When manganese hexacyanoosmate(II) (P-31m) is calculated with r²SCAN, the E above hull is 130 meV/atom, the cohesion energy is 5.97 eV/atom, the crystal density is 3.56 g/cm³ and the DFT+SOC formation energy is -0.034 eV/atom.

When Ra<sub>4</sub>ZrRu<sub>3</sub>O<sub>12</sub> (R-3m) is calculated with r²SCAN, the ab-plane effective electron mass is 4.5 m₀ and the electron effective mass m<sub>e</sub>* along the c direction is 17 m₀.

We ran r²SCAN+rVV10 on La<sub>3</sub>ZnN (P4/mbm) and found that its energy width ΔE of the hyperbolic window is 0.00 eV and its average imaginary part of the interband relative permittivity (800–2500 nm) is 30.

When La<sub>2</sub>AgBi (P4/mmm) is calculated with r²SCAN+rVV10, the average atomic basin volume of lanthanum from Bader analysis is 25.6 Å3, the average atomic basin volume of silver from Bader analysis is 30.1 Å3 and the average atomic basin volume of bismuth from Bader analysis is 38.0 Å3.